{"compound": "Si28B6P4O75 model of BPSG with three B and two P for every 14 Si", "system": "reaction P-O + HCl → P-Cl + H-O of one molecule with one P-O bond, one P–O site (1.57 Å) chosen for a low transition state, P attacked and bonded to 4 O, O leaving and bonded to 1 P and 1 Si at 151° to the bond, measured in the product", "method": "r²SCAN+rVV10", "remark": "the glass is a bond-switching model", "distance from the attacked P to the leaving O [Å]": 3.09, "distance from the attacked P to the molecule's Cl [Å]": 1.98, "distance from the molecule's Cl to the transferred H [Å]": 4.31, "distance from the leaving O to the transferred H [Å]": 0.98}
{"compound": "PSG with a cation fraction P/(P + Si) of 1/9 (model Si32P4O74)", "system": "reaction P-O + HBr → P-Br + H-O of one molecule with one P-O bond, prior to reaction, with the molecule alongside one representative 1.56 Å bond between the attacked P, bound to 4 O, and the leaving O, bridging 1 P and 1 Si at 127°", "method": "r²SCAN+rVV10", "remark": "the glass is a bond-switching model", "distance from the attacked P to the leaving O [Å]": 1.56, "distance from the attacked P to the molecule's Br [Å]": 5.83, "distance from the molecule's Br to the transferred H [Å]": 1.42, "distance from the leaving O to the transferred H [Å]": 6.08}